Simulation summary

Task: estimate the DFT (r2SCAN) result for a Cu vacancy in Cu2Al3 [P-3m1] (remark: not checked against measurements; a lower path may exist).
Answer: migration volume along c 4.0 Å³, attempt frequency ν* along the c axis (Vineyard) 180 THz and unstable-mode frequency (magnitude) at the saddle point for diffusion along [001] 2.0 THz

Task: estimate the HSE06 ΔSCF on r²SCAN+rVV10 geometries result for a C atom (in C2HF3O2; bonded to 3 F and C) of reacted CF3COOH (inserted into a surface Si-Si bond) on Si(100)-(2×1), with one H on each dimer atom (coverage 0.85 per nm²) (remark: other products may be lower; less sure, as electrons probably drifted into a level that the hole pulls down).
Answer: C 1s core ionization energy (relative to the vacuum level of the surface with no adsorbate, calibrated using one experimental peak) 297.00 eV

Task: estimate the harmonic transition-state theory on r²SCAN+rVV10//rev-vdW-DF2 result for COH* → OH* + C* on Co/Si-terminated CoSi(100) (remark: the same calculation in rev-vdW-DF2 missed its lab check on barriers; the surface itself rearranges; the energy of spin polarization is rev-vdW-DF2's; the slab's lower magnetic state isn't used).
Answer: log10 of the reverse rate constant in s⁻¹ at 300 °C, per site at unit coverages -0.4

Task: estimate the r²SCAN on r²SCAN+rVV10 geometries result for the reaction Si-C + H2S → Si-SH + H-C of one molecule with one Si-C bond in amorphous SiCN:H with a hydrogen content of 39 at.% (simulation cell Si36N22C28H54) (at the bond with the lowest TS energy found) (remark: barely checked against measurements; the glass is a bond-switching model; probably about 0.2 eV too low, to judge by coupled cluster on molecules; a higher saddle may lie on the way).
Answer: barrier to reaction from the molecule's energetically most favourable state beside the bond 1.12 eV

Task: estimate the detailed balance with unit sticking on rev-vdW-DF2 result for HCN adsorbed on Si-terminated MnP-type RhSi(011) (axes b < a < c) (remark: this method missed its lab check on binding energies).
Answer: lg(k_des/s⁻¹) at T = 200 °C 6.1, lg(k_des/s⁻¹) at T = 300 °C 8.0 and lg(k_des/s⁻¹) at T = 400 °C 9.2

Task: estimate the harmonic transition-state theory on r²SCAN+rVV10//rev-vdW-DF2 result for *SiFCH3 → *SiCH3 + *F on NiSi2(111) (Si-terminated) (remark: the same calculation in rev-vdW-DF2 missed its lab check on barriers).
Answer: log10(k1/s⁻¹), forward step, T = 200 °C 7.3, log10(k1/s⁻¹), forward step, T = 300 °C 8.2, log10(k1/s⁻¹), forward step, T = 400 °C 8.8 and log10 of the reverse rate constant in s⁻¹ at 300 °C, per site at unit coverages 5.2

Q: What does r²SCAN-D4//ωB97X-D3(BJ) give for gaseous TaF5(PH3) (name: pentafluoro(phosphine)tantalum) (remark: not checked against measurements)?
A: The vertical ionization energy is 11.51 eV, the adiabatic ionisation energy (cation relaxes to weakly associated fragments) is 9.64 eV, the vertical electron affinity is 0.32 eV, the EA (adiabatic) is 0.81 eV and the E(neutral) − E(anion) at the anion's equilibrium geometry is 1.60 eV.

Task: estimate the hybrid DFT (HSE06) result for the Ti–N complex (Ti_Ga–N_O) in beta-gallium oxide [C2/m] (most stable configuration of each charge state) (remark: the pair may not be bound; not checked against measurements).
Answer: transition level ε(+2/+1) measured from the VBM 1.40 eV, pressure dependence of the (+2/+1) level above EV, d(ET − EV)/dP -10 meV/GPa and d(EC − ET)/dp, +2/+1 level 56 meV/GPa

Q: What does DFT (r2SCAN) give for an In atom (bonded to 6 O; 3.31 Å from the defect) at interstitial H (charge -1; as H on metal; nearest metals Zn at 1.7 Å, In at 1.8 Å, Ga at 2.5 Å, Zn at 3.3 Å and Zn at 3.3 Å) in melt-quenched amorphous InGaZnO4 (quench rate 270 K/ps) (remark: not checked against measurements; a learned potential made the glass; usually not the lowest form at this charge; without the cell's charged background, about 0.2 eV higher per unit of positive charge; with the core hole its sign may differ)?
A: The In 1s XPS binding energy shift (initial-state approximation) referenced to the mean of all In sites in the defect-free film is -0.13 eV and the In 1s binding energy shift in the initial-state approximation, relative to the same atom without the defect is 0.24 eV.

Q: What does LAK on r²SCAN geometries give for an In atom (bonded to 5 O at 2.07 to 2.28 Å) in amorphous In-Ga-Zn oxide (In:Ga:Zn = 4:2:3) (defect-free, quenched sample 2) (remark: such values missed their lab check, which had only other elements; a learned potential made the glass)?
A: The QCC C_Q for In-115 is -293 MHz.

Q: What does ωB97M-V//ωB97X-D3(BJ) give for the gas-phase dissociation SnH(NH2)2⁺ → SnH(NH2)⁺ + NH2 (remark: not checked against measurements)?
A: The dissociation energy (T = 0 K) is 3.45 eV.

Task: estimate the r²SCAN ΔSCF on r²SCAN+rVV10 geometries result for a surface Mo atom (bonded to 2 H and 10 Mo; level with the adsorbate-free surface's top heavy atom; one of 2 alike) beside reacted H2 (split into 2 × H (on Mo)) on clean (110) surface of molybdenum (at a coverage of 0.89/nm²) (remark: other products may be lower).
Answer: binding energy Eb of the molybdenum 3d5/2 level with respect to the Fermi energy after calibration to one experimental line 227.83 eV, ΔBE(Mo 3d5/2) vs. the substrate peak -0.06 eV, initial-state component of the Mo 3d5/2 binding energy shift with respect to the substrate line 0.07 eV and final-state component of the Mo 3d5/2 CLS (referenced to the substrate line) -0.13 eV